Calculated properties

ZrSi4C4Sn [Cm] by DFT (PBEsol) → Zr-site bond length averaged over the 4 nearest neighbours 2.613 Å